DFT results

Task: estimate the LAK on r2SCAN geometries result for an O atom (bonded to 3 Ga; 3.64 Å from the defect) at interstitial H (charge -1; as a hydroxyl; nearest metals Zn at 2.4 Å, Zn at 2.5 Å, Ga at 2.6 Å, Zn at 2.7 Å and Ga at 3.2 Å) in a-GaZnO (Ga:Zn = 1:2) (remark: such values missed their lab check; a learned potential made the glass; the structure isn't a minimum in HSE06; metals trap two of the electrons, and in HSE06 such forms are almost never as stable as charge +1; includes a lasting rearrangement of the glass).
Answer: quadrupole coupling C_Q of ¹⁷O 5.10 MHz

Q: What does HSE06 on r2SCAN geometries give for an O atom (bonded to 2 In and 1 Ga at 1.84 to 2.21 Å) in non-crystalline In–Ga–Zn oxide with [In]:[Ga]:[Zn] = 1:4:1 (defect-free, quenched sample 6) (remark: such values missed their lab check; a learned potential made the glass)?
A: The quadrupole coupling C_Q of ¹⁷O is 5.00 MHz.

Q: What does DFT (r2SCAN) give for an O atom (bonded to 3 In; to 4 In without the defect; 2.92 Å from the defect) at an O vacancy (charge +2; the missing O was bonded to 2 In and 1 Ga; nearest metals In at 1.4 Å, In at 2.5 Å, Zn at 2.9 Å, Ga at 3.0 Å and Zn at 3.3 Å) in amorphous In-Ga-Zn oxide (In:Ga:Zn = 5:1:3) (remark: such values missed their lab check; a learned potential made the glass; includes a lasting rearrangement of the glass)?
A: The quadrupole coupling C_Q of ¹⁷O is 4.95 MHz and the field-gradient asymmetry η is 0.19.

Q: What does DFT (r2SCAN) give for an O atom (bonded to 2 In and 1 Ga; 3.08 Å from the defect) at an O vacancy (charge +2; the missing O was bonded to 3 In and 1 Ga; nearest metals In at 2.4 Å, In at 2.4 Å, Ga at 2.5 Å, In at 2.6 Å and Ga at 3.1 Å) in a-InGaO (In:Ga = 1:1) (remark: such values missed their lab check; a learned potential made the glass; includes a lasting rearrangement of the glass)?
A: The quadrupole coupling C_Q of ¹⁷O is 5.10 MHz and the field-gradient asymmetry η is 0.57.

Q: What does LAK on r2SCAN geometries give for an O atom (neighbours In at 2.08 Å (which has 5 O), In at 2.14 Å (5 O), In at 2.20 Å (6 O), Zn at 2.28 Å (5 O); 3.66 Å from the defect) at an O vacancy holding two H (charge 0; as two H on metals; the missing O was bonded to 3 In; nearest metals In at 1.8 Å, In at 2.2 Å, In at 2.3 Å, In at 3.1 Å and In at 3.3 Å) in a-InZnO (In:Zn = 5:1) (remark: such values missed their lab check; a learned potential made the glass; includes a lasting rearrangement of the glass)?
A: The quadrupole coupling C_Q of ¹⁷O is 3.30 MHz and the field-gradient asymmetry η is 0.42.

Q: What does HSE06 on r2SCAN geometries give for an O atom (bonded to 2 In and 1 Zn; 3.79 Å from the defect) at interstitial H (charge -1; as a hydroxyl; nearest metals In at 2.4 Å, In at 2.5 Å, In at 2.6 Å, Zn at 2.6 Å and In at 2.9 Å) in a-InZnO (In:Zn = 2:1) (remark: such values missed their lab check; a learned potential made the glass; the structure isn't a minimum in HSE06; it may ionize in a larger cell; metals trap two of the electrons, and in HSE06 such forms are almost never as stable as charge +1; includes a lasting rearrangement of the glass)?
A: The quadrupole coupling C_Q of ¹⁷O is 4.90 MHz.

Q: What does DFT (r2SCAN) give for an O atom (bonded to 1 In and 2 Ga at 1.84 to 2.20 Å) in a-InGaO (In:Ga = 2:1) (defect-free, quenched sample 6) (remark: such values missed their lab check; a learned potential made the glass)?
A: The quadrupole coupling C_Q of ¹⁷O is 5.54 MHz and the field-gradient asymmetry η is 0.12.

Task: estimate the DFT (r2SCAN) result for an O atom (bonded to 4 Ga at 1.92 to 2.10 Å) in a-InGaO (In:Ga = 1:5) (defect-free, quenched sample 7) (remark: such values missed their lab check; a learned potential made the glass).
Answer: quadrupole coupling C_Q of ¹⁷O -2.89 MHz and field-gradient asymmetry η 0.66

Task: estimate the HSE06 on r2SCAN geometries result for an O atom (bonded to 1 Ga and 2 Zn at 1.83 to 2.00 Å) in a-GaZnO (Ga:Zn = 1:5) (defect-free, quenched sample 7) (remark: such values missed their lab check; a learned potential made the glass).
Answer: quadrupole coupling C_Q of ¹⁷O -1.97 MHz

Q: What does HSE06 on r2SCAN geometries give for an O atom (bonded to 3 In and 1 Zn; 3.86 Å from the defect) at interstitial H (charge -1; as H on metal; nearest metals Zn at 1.6 Å, Ga at 2.9 Å, In at 3.0 Å, Zn at 3.0 Å and In at 3.5 Å) in non-crystalline In–Ga–Zn oxide with [In]:[Ga]:[Zn] = 2:1:2 (remark: such values missed their lab check; a learned potential made the glass; usually not the lowest form at this charge)?
A: The quadrupole coupling C_Q of ¹⁷O is 2.62 MHz.

Q: What does DFT (r2SCAN) give for an O atom (bonded to 4 In; 3.36 Å from the defect) at interstitial H (charge -1; as H on metal; nearest metals In at 2.0 Å, In at 2.1 Å, In at 2.4 Å, In at 2.8 Å and In at 3.3 Å) in amorphous form of In<sub>2</sub>O<sub>3</sub> (remark: such values missed their lab check; a learned potential made the glass; usually not the lowest form at this charge; the sign means little, as η is near 1)?
A: The quadrupole coupling C_Q of ¹⁷O is 1.31 MHz and the field-gradient asymmetry η is 0.95.

Task: estimate the DFT (r2SCAN) result for an O atom (bonded to 3 In and 1 Zn; 3.39 Å from the defect) at an O vacancy with one H 2.7 Å away (charge -1; as H on metal; the missing O was bonded to 1 In and 2 Zn; the metals nearest to the vacant site are Zn at 1.2 Å, Zn at 1.8 Å, In at 2.3 Å, Ga at 2.9 Å and Ga at 2.9 Å) in amorphous form of InGaZnO<sub>4</sub> (remark: such values missed their lab check; a learned potential made the glass; metals trap two of the electrons, and in HSE06 such forms are almost never as stable as charge +1).
Answer: quadrupole coupling C_Q of ¹⁷O 2.21 MHz and field-gradient asymmetry η 0.85

Task: estimate the HSE06 on r2SCAN geometries result for an O atom (bonded to 1 In and 2 Ga; 2.52 Å from the defect) at interstitial H (charge -1; as a hydroxyl; nearest metals Ga at 2.4 Å, Ga at 2.5 Å, Ga at 2.7 Å, Ga at 2.8 Å and In at 3.2 Å) in a-InGaO (In:Ga = 1:2) (remark: such values missed their lab check; a learned potential made the glass; it may ionize in a larger cell; metals trap two of the electrons, and in HSE06 such forms are almost never as stable as charge +1).
Answer: quadrupole coupling C_Q of ¹⁷O 5.91 MHz

Task: estimate the LAK on r2SCAN geometries result for an O atom (bonded to 1 Ga and 2 Zn; 3.69 Å from the defect) at an O vacancy (charge 0; the missing O was bonded to 1 In, 1 Ga and 1 Zn; nearest metals Ga at 1.7 Å, Zn at 1.7 Å, In at 2.2 Å, In at 3.0 Å and Zn at 3.3 Å) in non-crystalline In–Ga–Zn oxide with [In]:[Ga]:[Zn] = 2:1:3 (remark: such values missed their lab check; a learned potential made the glass).
Answer: quadrupole coupling C_Q of ¹⁷O 4.61 MHz

Task: estimate the HSE06 on r2SCAN geometries result for an O atom (bonded to 2 Ga and 1 Zn; 3.00 Å from the defect) at interstitial H (charge +1; as a hydroxyl; nearest metals Ga at 2.3 Å, Zn at 2.3 Å, Ga at 2.6 Å, Ga at 2.7 Å and Ga at 2.8 Å) in a-GaZnO (Ga:Zn = 5:1) (remark: such values missed their lab check; a learned potential made the glass; includes a lasting rearrangement of the glass).
Answer: quadrupole coupling C_Q of ¹⁷O 5.66 MHz

Q: What does HSE06 on r2SCAN geometries give for an O atom (bonded to 2 Ga and 1 Zn at 1.84 to 1.99 Å) in non-crystalline In–Ga–Zn oxide with [In]:[Ga]:[Zn] = 1:2:1 (defect-free, quenched sample 7) (remark: such values missed their lab check; a learned potential made the glass)?
A: The quadrupole coupling C_Q of ¹⁷O is 5.79 MHz.

Q: What does DFT (r2SCAN) give for an O atom (bonded to 4 In at 2.11 to 2.33 Å) in non-crystalline In–Ga–Zn oxide with [In]:[Ga]:[Zn] = 2:3:1 (defect-free, quenched sample 7) (remark: such values missed their lab check; a learned potential made the glass)?
A: The quadrupole coupling C_Q of ¹⁷O is -1.65 MHz and the field-gradient asymmetry η is 0.64.

Task: estimate the HSE06 on r2SCAN geometries result for an O atom (bonded to 2 Ga and 1 Zn at 1.80 to 2.00 Å) in a-GaZnO (Ga:Zn = 2:1) (defect-free, quenched sample 3) (remark: such values missed their lab check; a learned potential made the glass).
Answer: quadrupole coupling C_Q of ¹⁷O 6.11 MHz

Q: What does DFT (r2SCAN) give for an O atom (bonded to 1 Ga and 2 Zn; 3.32 Å from the defect) at an O vacancy (charge +2; the missing O was bonded to 1 Ga and 3 Zn; nearest metals Ga at 2.1 Å, Zn at 2.2 Å, Zn at 2.3 Å, Zn at 2.4 Å and Zn at 3.7 Å) in a-GaZnO (Ga:Zn = 1:1) (remark: such values missed their lab check; a learned potential made the glass)?
A: The quadrupole coupling C_Q of ¹⁷O is 3.16 MHz and the field-gradient asymmetry η is 0.51.

Q: What does DFT (r2SCAN) give for an O atom (bonded to 4 In; 2.60 Å from the defect) at an O vacancy (charge +2; the missing O was bonded to 4 In; nearest metals In at 2.2 Å, In at 2.5 Å, In at 2.5 Å, In at 2.6 Å and In at 3.1 Å) in amorphous In-Ga-Zn oxide (In:Ga:Zn = 4:1:1) (remark: such values missed their lab check; a learned potential made the glass)?
A: The quadrupole coupling C_Q of ¹⁷O is -2.39 MHz and the field-gradient asymmetry η is 0.53.

Q: What does HSE06 on r2SCAN geometries give for an O atom (bonded to 1 In and 2 Zn; to 1 In, 1 Ga and 2 Zn without the defect; 2.81 Å from the defect) at an O vacancy holding one H (charge -1; as H on metal; the missing O was bonded to 1 In, 1 Ga and 1 Zn; nearest metals Ga at 1.8 Å, Zn at 2.5 Å, In at 2.6 Å, Zn at 3.0 Å and In at 3.5 Å) in non-crystalline In–Ga–Zn oxide with [In]:[Ga]:[Zn] = 4:2:3 (remark: such values missed their lab check; a learned potential made the glass; it may ionize in a larger cell; metals trap two of the electrons, and in HSE06 such forms are almost never as stable as charge +1)?
A: The quadrupole coupling C_Q of ¹⁷O is 4.03 MHz.

Task: estimate the DFT (r2SCAN) result for an O atom (bonded to 2 In, 1 Ga and 1 Zn at 1.96 to 2.32 Å) in non-crystalline In–Ga–Zn oxide with [In]:[Ga]:[Zn] = 3:2:1 (defect-free, quenched sample 8) (remark: such values missed their lab check; a learned potential made the glass).
Answer: quadrupole coupling C_Q of ¹⁷O -2.57 MHz and field-gradient asymmetry η 0.42

Task: estimate the LAK on r2SCAN geometries result for an O atom (bonded to 1 Ga and 3 Zn; 3.57 Å from the defect) at an O vacancy with one H 3.6 Å away (charge -1; as H on metal; the missing O was bonded to 4 Zn; the metals nearest to the vacant site are Zn at 1.6 Å, In at 1.6 Å, Zn at 1.9 Å, Zn at 3.3 Å and Zn at 3.5 Å) in non-crystalline In–Ga–Zn oxide with [In]:[Ga]:[Zn] = 1:3:6 (remark: such values missed their lab check; a learned potential made the glass; metals trap two of the electrons, and in HSE06 such forms are almost never as stable as charge +1).
Answer: quadrupole coupling C_Q of ¹⁷O 1.68 MHz

Q: What does HSE06 on r2SCAN geometries give for an O atom (bonded to 1 In and 3 Zn; 3.35 Å from the defect) (the higher in coupling of 2 such) at an O vacancy holding one H (charge -1; as H on metal; the missing O was bonded to 1 In and 3 Zn; nearest metals Zn at 1.5 Å, Zn at 1.9 Å, In at 2.2 Å, Zn at 2.7 Å and Zn at 2.9 Å) in a-InZnO (In:Zn = 1:3) (remark: such values missed their lab check; a learned potential made the glass; it may ionize in a larger cell; metals trap two of the electrons, and in HSE06 such forms are almost never as stable as charge +1)?
A: The quadrupole coupling C_Q of ¹⁷O is -2.62 MHz.